Crystal  Symmetry  Case  Theory  Remark  Result  observed
cinnabar-type HgSe  #154  under an applied pressure of 2 GPa  r²SCAN+D3(BJ)  -  lowest zone-center optical phonon frequency (negative if imaginary) 32.80 1/cm  -
C₂N₂O₃  #62  -  HSE06+D3(BJ)  -  lowest zone-center optical phonon frequency (negative if imaginary) 24.79 1/cm  -
Ag₄CuIn₃  #156  -  PET-OMat-S (machine-learned potential)  -  lowest zone-center optical phonon frequency (negative if imaginary) 28.56 1/cm  -
K₂BaCd₂Se₄  #12  -  PET-OMat-S (machine-learned potential)  -  lowest zone-center optical phonon frequency (negative if imaginary) 36.01 1/cm  -
Fe₂Pt₃Co₇  #12  -  DFT-PBEsol  -  lowest zone-center optical phonon frequency (negative if imaginary) 85.49 1/cm  -
beta-InSe  #194  ε_[0001] = +1%, uniaxial  PET-MAD-S 1.6+D3(BJ) (machine-learned potential)  -  lowest zone-center optical phonon frequency (negative if imaginary) 16.56 1/cm  -
stishovite (SiO2)  P42/mnm  -  DFT-PBEsol  -  lowest zone-center optical phonon frequency (negative if imaginary) 216.7 1/cm; average high-frequency dielectric constant 3.466; n_avg (long-wavelength limit, mean over directions) 1.862; birefringence Δn (ne − no) 0.048  refractive index 1.81 (stishovite, at 589 nm, mean index), size of the birefringence 0.027 (stishovite, at 589 nm, uniaxial positive); SiO2 (α-quartz, P3121): electronic permittivity 2.4
Ta₂Ga₃  #2  -  PET-MAD-S 1.6 (machine-learned potential)  -  lowest zone-center optical phonon frequency (negative if imaginary) 28.28 1/cm  -
Pb₂HgSTe₂  #139  -  SevenNet-0 (machine-learned potential)  -  lowest zone-center optical phonon frequency (negative if imaginary) -73.65 1/cm  -
YNi₄GaAl₂  #166  -  DFT-PBEsol  -  lowest zone-center optical phonon frequency (negative if imaginary) 105.3 1/cm  -
Sn₂Ge₃Se₂Te₃  #44  -  PET-OMat-S (machine-learned potential)  -  lowest zone-center optical phonon frequency (negative if imaginary) -105.3 1/cm  -
Sn₂HfS₆  -  nanosheet, at the lattice parameters of Sn₂PtS₆  DFT-r2SCAN  -  lowest zone-center optical phonon frequency (negative if imaginary) 33.26 1/cm  -
CrCo₇  #187  -  DFT-PBEsol  doubtful  lowest zone-center optical phonon frequency (negative if imaginary) 134.2 1/cm  -
Mg₃Cu₂O₅  #71  -  SevenNet-l3i5 (machine-learned potential)  -  lowest zone-center optical phonon frequency (negative if imaginary) -184.3 1/cm  -
La3Rh4Sn4  Immm  -  PET-OMAD-S (machine-learned potential)  doubtful: it relaxed to a cell whose proportions differ from the given one's by over 8%  lowest zone-center optical phonon frequency (negative if imaginary) -37.73 1/cm  -
HfPtSSe₃  #6  -  MACE-MPA-0+D3(BJ) (machine-learned potential)  -  lowest zone-center optical phonon frequency (negative if imaginary) 61.63 1/cm  -
NbCrPt6  P-6m2  -  MACE-MPA-0 (machine-learned potential)  -  lowest zone-center optical phonon frequency (negative if imaginary) 55.50 1/cm  -
In₅BAlP₇  #160  -  PET-MAD-S 1.6 (machine-learned potential)  -  lowest zone-center optical phonon frequency (negative if imaginary) 32.80 1/cm  -
SrPtTeO₆  #149  -  SevenNet-l3i5 (machine-learned potential)  -  lowest zone-center optical phonon frequency (negative if imaginary) 112.8 1/cm  -
Ni₂AgCu₄  #44  -  PET-OMat-S (machine-learned potential)  -  lowest zone-center optical phonon frequency (negative if imaginary) 71.39 1/cm  -
BaBiN₃  #221  -  HSE12  -  lowest zone-center optical phonon frequency (negative if imaginary) -67.25 1/cm  -
Mg₄Ir₄Ga₂SiGe  #107  -  PET-OMat-S (machine-learned potential)  -  lowest zone-center optical phonon frequency (negative if imaginary) 61.98 1/cm  -
Mg₃Hg₃Se₅Te  #156  -  DFT-r2SCAN  -  lowest zone-center optical phonon frequency (negative if imaginary) 16.16 1/cm  -
BaMg₂Si₂O₇  #15  +4.5% (001) biaxial strain, out-of-plane dimension fixed  rigid-ion Morse (force field)  -  lowest zone-center optical phonon frequency (negative if imaginary) 18.17 1/cm  -
SrRh2SiGe  P4/nmm  -  DFT-PBEsol  -  lowest zone-center optical phonon frequency (negative if imaginary) 77.47 1/cm  -
ordered Sr₀.₂₅Ca₀.₇₅O₃  #5  -  SevenNet-l3i5 (machine-learned potential)  -  lowest zone-center optical phonon frequency (negative if imaginary) 86.11 1/cm  -
SnMg₂F₆  #189  -  DFT-PBEsol  -  lowest zone-center optical phonon frequency (negative if imaginary) 49.77 1/cm; average high-frequency dielectric constant 2.586; n_avg (long-wavelength limit, mean over directions) 1.608; birefringence Δn (ne − no) 0.023  -
Co₂Ag  #139  -  DFT-PBEsol  -  lowest zone-center optical phonon frequency (negative if imaginary) 123.7 1/cm  -
C₅H₅N₃O  #2  under an applied pressure of 8 GPa  MACE-MPA-0+D3(BJ) (machine-learned potential)  -  lowest zone-center optical phonon frequency (negative if imaginary) 71.10 1/cm  -
CoPd₂Ni₃GeSi₅  #25  -  MACE-MPA-0 (machine-learned potential)  -  lowest zone-center optical phonon frequency (negative if imaginary) 62.08 1/cm  -
tetragonal CaTiO3  I4/mcm  +1.5% uniaxial strain along [110], other dimensions held  DFT-r2SCAN  -  lowest zone-center optical phonon frequency (negative if imaginary) -140.9 1/cm  -
CdZn₄S₃Se₂  #119  -  Stillinger-Weber (force field)  -  lowest zone-center optical phonon frequency (negative if imaginary) 59.61 1/cm  -